Simulation summary

C (Fd-3m), W on C's site, charge -1, spin 1/2, about D2d symmetry, nucleus: C with 4 C at 1.52 to 1.55 Å, 3.93 Å from the atom with the most spin, mean of 4 alike; DD-PBE0 on HSE06 geometries; isotropic ¹³C hyperfine coupling constant: 4.22 MHz; ¹³C anisotropic hyperfine parameter b (A∥ = a + 2b): 0.75 MHz; atomic spin population (Voronoi partitioning): 0.005 electrons
surface reaction AlH2(CH3)* → AlH2* + CH3* on θ-phase CuAl2(101) (Al/Cu termination); harmonic transition-state theory on r²SCAN+rVV10//rev-vdW-DF2 (remark: the same calculation in rev-vdW-DF2 missed its lab check on barriers); log10(kf/s⁻¹) at 200 °C: 8.3; log10(kf/s⁻¹) at 300 °C: 9.1; log10(kf/s⁻¹) at 400 °C: 9.6; log10(k_rev/s⁻¹) at 300 °C, per site at unit coverages: 9.8; log₁₀ of the surface reaction probability per collision from the gas phase at 300 °C: 0.0
trimolybdenum silicide (Pm-3n, #223), vacancy-assisted vanadium migration, replacing molybdenum, with a molybdenum-site vacancy as its partner; r²SCAN (remark: this method missed its lab check); activation energy of diffusion at a fixed vacancy concentration: 3.07 eV
a-InZnO (In:Zn = 1:5), H atom (neighbours Zn at 1.66 Å (which has 3 O), Zn at 1.68 Å (3 O); nearest O at 2.60 and 2.76 Å) at interstitial H (charge -1; as H on metal; nearest metals Zn at 1.7 Å, Zn at 1.7 Å, Zn at 2.9 Å, Zn at 3.1 Å and Zn at 3.2 Å); r²SCAN (remark: such values missed their lab check, which had only other elements; a learned potential made the glass; usually not the lowest form at this charge); NQCC C_Q for ²H: 0.057 MHz; asymmetry parameter η of the electric field gradient tensor: 0.56
wurtzite zinc oxide (P63mc, #186), V_Zn–N_O pair, overall spin moment 2 μB when the defect charge is +1, 1 μB when it is 0, metastable arrangement when it is +1; HSE06 (remark: one charge is never the lowest (negative U); from an extrapolated curve; such barriers missed their lab check, and real ones can be far lower); activation barrier for capture of an electron at charge +1, Marcus model: 0.10 eV; classical thermal barrier for hole capture from the 1D configuration-coordinate model, starting charge state 0: 0.10 eV; Marcus barrier height for hole trapping at the defect with charge 0: 0.05 eV
cubic gallium arsenide, V_Ga–Sn_Ga pair, charge 0, spin 1, about Cs symmetry, nucleus: As with 3 Ga at 2.44 to 2.46 Å, with the most spin; HSE06 (remark: probably depends on the cell's size; the isotropic part lacks core polarization; in a test radical the isotropic part was over 25% off the all-electron value); ⁷⁵As isotropic hyperfine coupling constant a_iso: 182 MHz; axial component T of the As-75 hyperfine tensor (A∥ = a_iso + 2T): 65.9 MHz
bare cubic TaN(100), distorted, surface Ta atom (bonded to 5 N, and to N of the adsorbate; 0.6 Å below the adsorbate-free surface's top heavy atom) beside intact adsorbed pyrrole, coverage 0.65 per nm²; r²SCAN on r²SCAN+rVV10 geometries (remark: the thin slab distorts; the surface is metastable, as it has a lower form); Ta Bader charge (ground state): 1.92 e; Bader charge of Ta with the core hole (hole charge included): 1.42 e
cadmium selenide (F-43m, #216), stretched along [111], otherwise unconstrained; r²SCAN; bond distance r_Cd–Se (bond with the largest elongation, ε_tensile = 12.5%): 2.829 Å; bond distance r_Cd–Se (bond with the largest elongation, ε_tensile = 15%): 2.914 Å; bond distance r_Cd–Se (bond with the largest elongation, ε_tensile = 16.4%): 2.978 Å; bond distance r_Cd–Se (bond with the largest elongation, ε_tensile = 17.5%): 3.026 Å; bond distance r_Cd–Se (bond with the largest elongation, ε_tensile = 18.1%): 3.072 Å; bond distance r_Cd–Se (bond with the largest elongation, ε_tensile = 18.8%): 3.116 Å
bismuth diffusion along the Σ5 (310)[001] symmetric tilt grain boundary in fcc rhodium; r²SCAN (remark: this method missed its lab check; may depend on the cell's width); barrier to bismuth migration by an interstitial or interstitialcy mechanism along [001]: 1.28 eV; barrier to bismuth migration by an interstitial or interstitialcy mechanism along [1-30]: 1.31 eV
SiI(CH3)3 + HI → SiI2(CH3)2 + CH4 (gas-phase protonolysis); PW6B95-D3(BJ)//ωB97X-D3(BJ) (remark: the same calculation in ωB97M-V missed its lab check on activation energies); activation enthalpy at 298 K relative to the separated reactants on the singlet surface: 141.3 kJ/mol
reactant complex of the gas-phase ligand exchange AlH(CH3CH(CH3)O)(CH3) + AlH3 → AlH2(CH3CH(CH3)O) + AlH2(CH3), singlet state; PW6B95-D3(BJ)//ωB97X-D3(BJ) (remark: not checked against measurements); relative enthalpy at 298 K (vs. separated reactants): -194.1 kJ/mol
HfO2, tetragonal, S.G. P42/nmc, cation sites 6.25% Mg and 6.25% W, stress-free, Hf28Mg2W2O64 SQS supercell, one configuration; LDA (remark: the same calculation in r2SCAN+rVV10 missed its lab check; the tetragonal cell is distorted, and is tetragonal only on average; linear only in small fields); one third of the trace of the static dielectric tensor at fixed strain: 36.4; smallest principal value of εr^S (static): 19.9; second-largest principal static permittivity at constant strain: 40.2; largest principal static relative permittivity ε^S: 49.0
a-GaZnO (Ga:Zn = 5:1), O atom (bonded to 3 Ga; 3.70 Å from the defect) at interstitial H (charge +1; as a hydroxyl; nearest metals Ga at 2.5 Å, Ga at 2.6 Å, Ga at 2.6 Å, Ga at 2.7 Å and Ga at 3.3 Å); LAK on r²SCAN geometries (remark: such values missed their lab check; a learned potential made the glass; includes a lasting rearrangement of the glass); ¹⁷O QCC (C_Q): 4.68 MHz
SiO2 film on the GaN(1-100) substrate, Ga atom (bonded to 1 H at 1.54 Å and 3 N at 1.96 to 2.01 Å; bonded to the added H; 0.7 Å into the GaN from the interface) at an N vacancy with added 2 H (charge +1; 0.3 Å into the amorphous SiO2 from the interface) in a stack; r²SCAN ΔSCF on HSE06 geometries (remark: atoms' shifts narrowly missed their lab check; one small model of the interface; atoms move off their sites; a lower structure may be missing); Ga 2p core-level shift (CLS) referenced to the same atom in the defect-free cell: 0.09 eV
2H-molybdenum diselenide (P63/mmc, #194), Pt_Mo defect; HSE06; highest stable charge q: 1 e
bare TiN(100), N atom (in C4H12HfN2; bonded to 2 C and Hf) of the adsorbed product of the step Hf(NMe2)3* → Hf(NMe2)2* + NMe2* (earlier: Hf(NMe2)4 dissociates at its bond to NMe2), coverage 0.86 per nm²; r²SCAN on r²SCAN+rVV10 geometries (remark: the program warned about the relaxation's electronic state; the product may have lower forms; the hole is probably overscreened in this small cell); Bader charge of N with the core hole (hole charge included): -1.21 e; increase in the adsorbate's Bader electron population with the core hole (an overestimate of the charge transfer): 0.78
the reaction CH2N* → HCN* + H* on Al-terminated NiAl(100); harmonic transition-state theory on r²SCAN+rVV10//rev-vdW-DF2 (remark: the same calculation in rev-vdW-DF2 missed its lab check on barriers; the barrier may be too low, as DFT didn't follow the whole path); log10(kf/s⁻¹) at 200 °C: 7.4; log10(kf/s⁻¹) at 300 °C: 8.4; log10(kf/s⁻¹) at 400 °C: 9.1; log10(k_rev/s⁻¹) at 300 °C, per site at unit coverages: 5.4
baddeleyite (zirconia), Sr_Zr–C_O pair, charge 0, on the O site with 3 Zr at 2.05 to 2.16 Å, atom: C with 2 O at 1.46 to 1.57 Å, 3 Zr at 2.18 to 2.45 Å and 1 Sr at 2.76 Å, part of the defect; PBEsol ΔSCF on r²SCAN geometries (remark: such values missed their lab check; less sure, as charge may have moved towards the hole); C 1s XPS chemical shift vs. interstitial C (q = +4): -5.79 eV
the gas-phase protolysis SiBr3I + HI → SiBr2I2 + HBr; ωB97M-V//ωB97X-D3(BJ) (remark: this method missed its lab check on activation energies); activation enthalpy at 298 K relative to the separated reactants on the singlet surface: 177.8 kJ/mol
hydroxylated (101) face of α-cristobalite SiO2 with 4.9 OH nm⁻² present as single silanols, band of the Si-O stretch of O bonded to Hf and Si (mixed with the symmetric N-C stretch of CH3 bonded to N; the lower in wavenumber of 2 such; one mode per cell) at the reacting site after the step Hf-O-H* + SiH(NMe2)3 → Hf-O-SiH(NMe2)2* + HNMe2 (earlier: HfCl4 binds at O-H and loses Cl as HCl, then H2O replaces the grafted group's Cl with OH, releasing HCl (three times)), computational cell 1.6 nm² in area; r²SCAN+rVV10 (remark: the product may have lower forms); mean length of the bonds involved in the stretch: 1.622 Å; Cartesian interatomic force constant along the bond: 27.0 eV/Å²; weight of the assigned motion in the band: 55 %
AlH3* → AlH2* + H* on Pt(111); harmonic transition-state theory on optB88-vdW//rev-vdW-DF2 (remark: the same calculation in rev-vdW-DF2 missed its lab check on barriers; a bond is so stretched that an adsorbate may be little more than its pieces); log10(k_rev/s⁻¹) at 300 °C, per site at unit coverages: 9.8
niobium carbide (Fm-3m, #225), stretched along [111], otherwise unconstrained; r²SCAN (remark: not checked against measurements; in r2SCAN an instability sets in before the peak); nominal tensile strain at the stress maximum: 32.5 %
rutile germanium dioxide, Ta_Ge defect, most stable configuration of each charge state; r²SCAN (remark: one charge would lose its carrier to a band; not checked against measurements); donor level (1+/0) above Ev: 2.79 eV; dε(+1/0)/dP, referenced to the VBM: 6 meV/GPa; pressure coefficient of the (+1/0) transition level relative to the conduction band, as depth below the CBM: 46 meV/GPa
IGZO (P2/m, #10), Sn_Ga–Li_Zn pair, Ga and Zn ordered in rows, charge +1, spin 1/2, about C1 symmetry, nucleus: O with 2 Ga at 1.91 to 2.12 Å and 2 Zn at 1.97 to 2.01 Å, 2.69 Å from the atom with the most spin; PBEsol on HSE06 geometries; isotropic hyperfine interaction with the oxygen-17 nucleus: -0.77 MHz; axial component of the ¹⁷O hyperfine tensor, (A∥ − A_iso)/2: -5.51 MHz; ¹⁷O NQCC: -1.87 MHz; atomic spin population (Voronoi partitioning): 0.031 electrons